aqueous-phase hydrolysis of the Si–O linkage in Si(CH3)(OH)2-OSi(OH)3, a cluster mimicking a low-dielectric-constant organosilicate, with the assistance of H3PO4, reactants plus 3 explicit H2O, etchant conc. 1 M, direct non-adduct route by ωB97M-V/SMD//B3LYP-D4 (remark: this method missed its lab check) → Gibbs energy barrier at 25 °C (largest rise from the reactants or any minimum reached first) 85.7 kJ/mol, log10 of the Eyring rate per bond in s⁻¹ (25 °C, 1 mol/L of etchant) -2.2, log10 of the second-order Eyring rate constant per bond in L mol⁻¹ s⁻¹ (25 °C, dilute limit) -2.2
aqueous-phase HF2⁻ attack cleaving the Si–O linkage of a SiF3-OB(OH)2 cluster representing borosilicate glass, explicit solvation by 3 further H2O, 1 mol/L etchant, second pathway other than the lowest identified, proceeding associatively by LC-ωPBE-D3(BJ)/SMD//B3LYP-D4 (remark: this method missed its lab check; rough, as a constrained structure stands in for a saddle) → Gibbs energy barrier at 25 °C (largest rise from the reactants or any minimum reached first) 23.7 kJ/mol
Ge–Ge bond cleavage in Ge(GeH3)(SiH3)(OH)-GeH3 (SiGe cluster model) by H2O in aqueous solution, 3 additional explicit water molecules, pure water, direct pathway without an adduct by ωB97M-V/C-PCM//B3LYP-D4 (remark: this method missed its lab check; ωB97M-V's barriers for Ge and SiGe are far above those from measured etch rates) → Gibbs energy barrier at 25 °C (largest rise from the reactants or any minimum reached first) 148.7 kJ/mol, log10 of the Eyring rate per bond in s⁻¹ (25 °C, in pure water) -13.3
the aqueous cleavage of the Si-O bond of Si(CH=CH2)(OH)2-OSiH3 (a cluster model of a low-k film or a silane's monolayer) by HF with H3O⁺, 3 further explicit waters, etchant at 1 mol/L, its parts already together, associative path by r2SCAN-D4/SMD//B3LYP-D4 (remark: this method missed its lab check) → Gibbs energy barrier at 25 °C (largest rise from the reactants or any minimum reached first) 60.8 kJ/mol, log10 of the Eyring rate per bond in s⁻¹ (25 °C, 1 mol/L of preassociated etchant) 2.1
cleavage of the Ge–H bond in the germanium cluster model GeH(GeH3)2–H by NH3 in aqueous solution, reactants plus 3 explicit H2O, etchant conc. 1 M, direct non-adduct route by ωB97M-V/SMD//B3LYP-D4 (remark: this method missed its lab check; ωB97M-V's barriers for Ge and SiGe are far above those from measured etch rates) → Gibbs energy barrier at 25 °C (largest rise from the reactants or any minimum reached first) 174.2 kJ/mol, log10 of the Eyring rate per bond in s⁻¹ (25 °C, 1 mol/L of etchant) -17.7, log10 of the second-order Eyring rate constant per bond in L mol⁻¹ s⁻¹ (25 °C, dilute limit) -17.7
F⁻-assisted hydrolysis of the Si–N bond in the silicon nitride cluster model Si(NHSiH3)2(OH)-NHSiH3 in aqueous solution, 1 M etchant, 3 more waters treated explicitly, associative channel by ωB97M-V/C-PCM//B3LYP-D4 (remark: this method missed its lab check; ωB97M-V's Si-N barriers are far below those from measured etch rates) → Gibbs energy barrier at 25 °C (largest rise from the reactants or any minimum reached first) 93.2 kJ/mol, log10 of the Eyring rate per bond in s⁻¹ (25 °C, 1 mol/L of etchant) -3.5
splitting of the silicon–hydrogen bond of SiH(SiH3)2–H (a cluster mimicking silicon) by NH3 dissolved in water, reactants plus 3 explicit H2O, etchant conc. 1 M, direct non-adduct route by LC-ωPBE-D3(BJ)/SMD//B3LYP-D4 (remark: this method missed its lab check; rough, as its top isn't a saddle) → Gibbs energy barrier at 25 °C (largest rise from the reactants or any minimum reached first) 162.8 kJ/mol, log10 of the Eyring rate per bond in s⁻¹ (25 °C, 1 mol/L of etchant) -15.7
water-induced Si–O bond scission in aqueous Si(OH)3-OSiH3 (a molecular model of SiO2), associative mechanism in pure water, 6 extra explicit H2O, alternative to the lowest-energy path found by ωB97M-V/C-PCM//B3LYP-D4 (remark: this method missed its lab check) → Gibbs energy barrier at 25 °C (largest rise from the reactants or any minimum reached first) 82.5 kJ/mol
aqueous-phase Zr–N bond scission by F⁻ in the model cluster Zr(OH)3-NHZr(OH)3 for the oxidised surface of zirconium nitride, 3 additional explicit water molecules, 1 M etchant, pathway in which the metal first binds the incoming group by PBE0-D3(BJ)/SMD//B3LYP-D4 (remark: this method missed its lab check; the metal has fewer neighbors than in many solids, so may react far more easily than its film; the metal may hold too few waters; ωB97M-V's barriers on metals are below measured ones; forms with a further bridge, which can be much lower, were left out) → Gibbs energy barrier at 25 °C (largest rise from the reactants or any minimum reached first) 50.3 kJ/mol, log10 of the Eyring rate per bond in s⁻¹ (25 °C, 1 mol/L of etchant) 4.0
aqueous oxidation of the Si-Si bond of SiH3-SiH3 (a cluster model of silicon) by HO2⁻, 3 additional explicit waters, etchant concentration 1 mol L⁻¹, via a stepwise oxidation mechanism, not the lowest route located by LC-ωPBE-D3(BJ)/SMD//B3LYP-D4 (remark: this method missed its lab check) → Gibbs energy barrier at 25 °C (largest rise from the reactants or any minimum reached first) 84.7 kJ/mol
the aqueous cleavage of the Si-Si bond of SiF-Si at a corner of a ten-atom cage cut from silicon and capped with H, as on a (111) face (a cluster model of silicon) by HF, 3 further explicit waters, etchant at 1 mol/L, associative path by LC-ωPBE-D3(BJ)/SMD//B3LYP-D4 (remark: this method missed its lab check; a lower path may exist) → Gibbs energy barrier at 25 °C (largest rise from the reactants or any minimum reached first) 124.0 kJ/mol, log10 of the Eyring rate per bond in s⁻¹ (25 °C, 1 mol/L of etchant) -8.9
aqueous cleavage of the Si-O bond of Si(C(CH3)3)(OH)2-OSiH3 (a cluster model of a low-k film or a silane's monolayer) by F⁻, 1 M etchant, 3 more waters treated explicitly, associative channel by ωB97M-V/C-PCM//B3LYP-D4 (remark: this method missed its lab check) → Gibbs energy barrier at 25 °C (largest rise from the reactants or any minimum reached first) 80.5 kJ/mol, log10 of the Eyring rate per bond in s⁻¹ (25 °C, 1 mol/L of etchant) -1.3
splitting of Si(OH)F2–CH3 (a cluster mimicking low-k organosilica) at the Si–C bond by HF under aqueous conditions, 1 M etchant, 3 more waters treated explicitly, associative channel by ωB97M-V/C-PCM//B3LYP-D4 (remark: this method missed its lab check) → Gibbs energy barrier at 25 °C (largest rise from the reactants or any minimum reached first) 154.7 kJ/mol, log10 of the Eyring rate per bond in s⁻¹ (25 °C, 1 mol/L of etchant) -14.3
aqueous cleavage of the Sb-O bond of Sb(OH)2-OSb(OH)2 (a cluster model of the native oxide of a III-V compound of Sb) by H3PO4, extra explicit waters: 3, etchant: 1 M, mechanism: associative, path: alternative to the lowest found by ωB97M-V/C-PCM//B3LYP-D4 (remark: this method missed its lab check; rough, as a constrained structure stands in for a saddle) → Gibbs energy barrier at 25 °C (largest rise from the reactants or any minimum reached first) 53.6 kJ/mol
Sn–N bond cleavage in Sn(OH)3-NHSn(OH)3 (a cluster model of an oxidized tin nitride surface) by HF in aqueous solution, 3 additional explicit water molecules, 1 M etchant, pathway in which the metal first binds the incoming group by r2SCAN-D4/SMD//B3LYP-D4 (remark: this method missed its lab check; the metal has fewer neighbors than in many solids, so may react far more easily than its film; the metal may hold too few waters; ωB97M-V's barriers on metals are below measured ones; forms with a further bridge, which can be much lower, were left out) → Gibbs energy barrier at 25 °C (largest rise from the reactants or any minimum reached first) 56.8 kJ/mol, log10 of the Eyring rate per bond in s⁻¹ (25 °C, 1 mol/L of etchant) 2.8
Si-O cleavage by aqueous HF/HCl in a Si(OH)3-OSiH3 cluster representing SiO2, 3 more waters included explicitly, 1 mol dm⁻³ etchant with its components already associated, proceeds associatively, not by the lowest path found by LC-ωPBE-D3(BJ)/SMD//B3LYP-D4 (remark: this method missed its lab check) → Gibbs energy barrier at 25 °C (largest rise from the reactants or any minimum reached first) 64.8 kJ/mol